compound  space group  case  method  remark  result
LaYCF  P3m1  3 + 3 superlattice  DFT-PBEsol  -  DOS within ~0.4 eV of EF 0.348 states/eV per atom
PtAu  #123  (1,1) superlattice  DFT-PBEsol  doubtful  DOS within ~0.4 eV of EF 0.848 states/eV per atom
alpha-Cr  -  -  revPBE  -  DOS within ~0.4 eV of EF 0.722 states/eV per atom; direction-averaged Drude plasma frequency 7.276 eV; ⟨ρλ⟩ (orientational average) 5.813 10⁻¹⁶ Ω m²
TaNbN2  #51  -  LAK  -  DOS within ~0.4 eV of EF 0.147 states/eV per atom
Heusler LiAg2Sn  Fm-3m  -  DFT-PBEsol  -  DOS within ~0.4 eV of EF 0.227 states/eV per atom
LiSc  #129  (2,2) superlattice  LDA (VWN)  -  DOS within ~0.4 eV of EF 1.345 states/eV per atom
Ti4Si2PbGe  #47  (1,1) superlattice  DFT-PBEsol  doubtful: the cell's symmetry or starting geometry may have kept it from a lower structure  DOS within ~0.4 eV of EF 0.739 states/eV per atom
Y3SiGeF  #25  (1,1) superlattice  DFT-PBEsol  -  DOS within ~0.4 eV of EF 0.655 states/eV per atom
rocksalt HfN  -  -  DFT-PBEsol  -  DOS within ~0.4 eV of EF 0.298 states/eV per atom
MoAlN2  #156  -  DFT (LDA)  -  DOS within ~0.4 eV of EF 0.604 states/eV per atom
Pt2S2SeTe  #6  -  LAK  -  DOS within ~0.4 eV of EF 0.162 states/eV per atom
ScNb  #187  (1,1) superlattice  RPBE  -  DOS within ~0.4 eV of EF 1.238 states/eV per atom
IrCo2Pt  #12  -  SCAN  -  DOS within ~0.4 eV of EF 0.978 states/eV per atom; spin polarization P close to the Fermi level -45.79 %; highest spin moment of any atom 2.067 μB
CdGeN2  #156  -  MS2  -  DOS within ~0.4 eV of EF 0.101 states/eV per atom
Li2F  #164  -  DFT-PBE  -  DOS within ~0.4 eV of EF 0.133 states/eV per atom
WMoNi6  P-6m2  -  DFT-r2SCAN  -  DOS within ~0.4 eV of EF 0.905 states/eV per atom
TaTiB4  P6/mmm  2 + 2 superlattice  DFT-PBEsol  doubtful  DOS within ~0.4 eV of EF 0.213 states/eV per atom
hcp Ir  #194  -  MS2  -  DOS within ~0.4 eV of EF 1.223 states/eV per atom
TaNbS2Se2  P3m1  2 + 2 superlattice  optB88-vdW  doubtful  DOS within ~0.4 eV of EF 0.676 states/eV per atom
ThBi3  #221  -  DFT (LDA)  -  DOS within ~0.4 eV of EF 0.531 states/eV per atom
Nb6IrAu  #115  (2,2) superlattice  DFT (LDA)  -  DOS within ~0.4 eV of EF 0.933 states/eV per atom
Zr2CN  #164  (1,1) superlattice  DFT-PBEsol  -  DOS within ~0.4 eV of EF 0.339 states/eV per atom
LaThAg4  #191  (2,2) superlattice  DFT-r2SCAN  -  DOS within ~0.4 eV of EF 0.718 states/eV per atom
hexagonal MnNiSi  -  -  DFT (LDA)  -  DOS within ~0.4 eV of EF 0.809 states/eV per atom; spin polarization P close to the Fermi level -24.40 %; highest spin moment of any atom 1.899 μB